{"compound": "V3W6Mo2", "space_group": "C2/m", "method": "r2SCAN with the coupling to phonons", "linear specific heat coefficient at the r2SCAN level [mJ/(mol K²)]": 13.17}
{"compound": "Mg2CdSeS2", "space_group": "Cmc2_1", "method": "r2SCAN+rVV10", "formation energy per atom [eV per atom]": -1.32}
{"compound": "Ti2CN", "space_group": "I4_1/amd", "method": "r2SCAN meta-GGA", "volume [Å3/atom]": 9.8}
{"compound": "LiNbO2F2", "space_group": "P2_1", "system": "(10-1)-oriented surface", "method": "r2SCAN meta-GGA", "surface energy per unit area [J/m2]": 0.66}
{"compound": "Mo8O15N", "space_group": "P1", "method": "r2SCAN, from the optical spectrum", "Drude plasma frequency [eV]": 2.51}
{"compound": "La4Ti2W7O27", "space_group": "P321", "system": "wavelength: 633, thickness: 10", "method": "r2SCAN, from the optical spectrum", "Drude plasma frequency [eV]": 2.94}
{"compound": "CoMnSe2", "space_group": "I-42d", "system": "temperature: 300", "method": "Boltzmann equation in r2SCAN", "remark": "without scattering by spins", "lattice thermal conductivity (κxx + κyy + κzz)/3 at room temperature (r2SCAN, BTE) [W m-1 K-1]": 12.33, "lowest principal lattice thermal conductivity at room temperature from the phonon Boltzmann equation with r2SCAN force constants [W m-1 K-1]": 12.11, "ratio of κL in the most conductive direction to that in the least conductive at room temperature (Boltzmann transport, r²SCAN)": 1.06}
{"compound": "Be3CrN4", "space_group": "P-43m", "system": "start: r²SCAN", "method": "GW (G0W0@r2SCAN)", "theoretical E_gap [eV]": 2.91}
{"compound": "Ca4Ta6O19", "space_group": "I23", "system": "(100) surface", "method": "r2SCAN meta-GGA", "ionization energy [eV]": 7.08}
{"compound": "L21 Ru2TiAl", "system": "(331)-oriented surface", "method": "r2SCAN meta-GGA", "work function φ [eV]": 4.33}
{"compound": "Cs2KSb", "space_group": "F-43m", "method": "r2SCAN+rVV10", "volume [Å3/atom]": 43.2}
{"compound": "InSn2Br5", "space_group": "I4/mcm", "system": "(102)-oriented surface", "method": "r2SCAN+rVV10", "surface energy per unit area [J/m2]": 0.20}